DFT results

Within optB88-vdW//rev-vdW-DF2, the reaction AlHBr* → AlBr* + H* on Al-terminated Al3Ta(110) (remark: this method puts whole depositions too far uphill; the surface itself rearranges) is found to have a reaction energy (each species adsorbed separately) of 0.58 eV.
the reaction CN* → C* + N* on Rh(111) precovered with 5.0 CH3C per nm² (1.01 nm² surface supercell) was studied in optB88-vdW//rev-vdW-DF2 (remark: not checked against measurements), where its reaction energy (each species adsorbed separately) equals 0.18 eV.
Within rev-vdW-DF2, the reaction Al(C2H5)Cl* → AlCl* + C2H5* on Al-terminated RuAl(100) (remark: this method puts whole depositions too far uphill) is found to have a reaction energy (each species adsorbed separately) of 0.27 eV.
Within optB88-vdW//rev-vdW-DF2, the reaction Mo(acac)* + H* → Mo* + Hacac* on Mo(110) (Hacac: acetylacetone (enol), acac: acetylacetonate) (remark: this method puts whole depositions too far uphill) is found to have a reaction energy (each species adsorbed separately) of 1.15 eV.
Within HSE06-D3(BJ)//r²SCAN+rVV10, the reaction MoCl5 → MoCl4* + Cl* at a full inhibitor layer of trimethoxy(propyl)silane (bound by Si(nPr)(OMe)3 + H* → SiC5H13O2* + CH4O; 2.0 per nm²) on amorphous TiO2 with 4.1 OH per nm² (1.46 nm² cell) (remark: not checked against measurements; one patch of a glass that a learned potential made) is found to have a reaction energy (from the separated reactants to the adsorbed products) of -1.92 eV.
the surface reaction CuO(ads) → Cu(ads) + O(ads) on Cu(111) was studied in r²SCAN+rVV10//rev-vdW-DF2 (remark: this method puts whole depositions too far uphill), where its reaction energy (each species adsorbed separately) equals -0.08 eV.
Within rev-vdW-DF2//r²SCAN+rVV10, the reaction Ru(PhEt)(Et-chd) → Ru(PhEt)* + Et-chd (Ru(PhEt)(Et-chd) = (1-ethyl-1,4-cyclohexadiene)(ethylbenzene)ruthenium) on a-Si₃N₄ with 4.3 NH₂/nm² and 4.3 NH/nm² (1.16 nm² surface unit cell) (remark: not checked against measurements; its edge-sharing tetrahedra may be unusually reactive; one patch of a glass that a learned potential made; the slab has a lower form) is found to have a reaction energy (from the separated reactants to the adsorbed products) of 1.43 eV, a reaction energy (from the separated reactants to the separated products) of 1.90 eV and a desorption energy of the gaseous product of 0.47 eV.
the reaction SiBr3I* → SiBr3* + I* on Si-terminated TaSi2(10-12) was studied in rev-vdW-DF2 (remark: not checked against measurements; the surface itself rearranges), where its reaction energy (each species adsorbed separately) equals -1.61 eV.
Within optB88-vdW//rev-vdW-DF2, the loss of one F atom from adsorbed CH₃F to the Ru(0001) surface, leaving CH₃* and F* (remark: not checked against measurements) is found to have a reaction energy (each species adsorbed separately) of -1.12 eV.
the surface reaction BH₃* + F* ⟶ BH₂* + HF* on the W(110) slab was studied in optB88-vdW//rev-vdW-DF2 (remark: not checked against measurements), where its reaction energy (each species adsorbed separately) equals 1.46 eV.
The reaction OH* + Si(nBu)(OH)3 → C4H11O3Si* + H2O (Si(nBu)(OH)3 = butyltrihydroxysilane) on methylated a-SiO₂ representing SiOCH, with surface densities of 2.8 nm⁻² for Si-CH₃ and 1.4 nm⁻² for OH (1.45 nm² surface unit cell) was studied in rev-vdW-DF2//r²SCAN+rVV10 (remark: not checked against measurements; one patch of a glass that a learned potential made; the slab may have a lower form), where its reaction energy (from the separated reactants to the adsorbed products) equals -0.85 eV, its reaction energy (from the separated reactants to the separated products) equals -0.58 eV and its desorption energy of the gaseous product equals 0.28 eV.
The reaction Mo(MeCp)(CO)2(NO) → Mo(MeCp)(CO)2* + NO* (Mo(MeCp)(CO)2(NO) = dicarbonyl(methylcyclopentadienyl)(nitrosyl)molybdenum) on bare (001) face of TiSi₂ in the C54 structure (Strukturbericht notation) (1.57 nm² surface unit cell) was studied in RPBE//r²SCAN+rVV10 (remark: not checked against measurements; the slab has a lower form), where its reaction energy (from the separated reactants to the adsorbed products) equals -2.56 eV.
Within ωB97M-V//r²SCAN+rVV10, the etch step (*Si)Ge(OH)3 → *Si(OH) + Ge(OH)2(g) (Ge(OH)2 leaving) on Si(111) with one H on each top Si atom (surface unit cell of 1.15 nm²) (remark: not checked against measurements) is found to have a reaction energy (to the adsorbed products, before desorption) of -0.08 eV.
Within PBE0-D3(BJ) on r²SCAN+rVV10 geometries, the reaction Si-CH3 + H2 → Si-H + CH4 of one molecule with one Si-CH3 bond in carbon-doped oxide (SiCOH) with one CH3 per Si (amorphous Si₂₂C₂₂O₃₃H₆₆ model) (lowest identified by screening such bonds) (remark: the same calculation in r2SCAN+rVV10 missed its lab check on reaction energies; the glass is a bond-switching model) is found to have a reaction energy (from the free gas and the empty glass, with the by-product removed to the gas, negative if favourable) of -0.16 eV.
SiF₃I(a) → SiF₂I(a) + F(a) on NiSi(111)-Ni/Si was studied in optB88-vdW//rev-vdW-DF2 (remark: not checked against measurements), where its reaction energy (each species adsorbed separately) equals -1.22 eV.
Within HSE06-D3(BJ)//r²SCAN+rVV10, the reaction OH* + EtOH → OEt* + H2O (EtOH = ethanol) on amorphous HfO₂ with 6.7×10¹⁴ OH/cm² (1.19 nm² surface unit cell) (remark: not checked against measurements; one patch of a glass that a learned potential made) is found to have a reaction energy (from the separated reactants to the adsorbed products) of -0.97 eV, a reaction energy (from the separated reactants to the separated products) of -0.12 eV and a desorption energy of the gaseous product of 0.85 eV.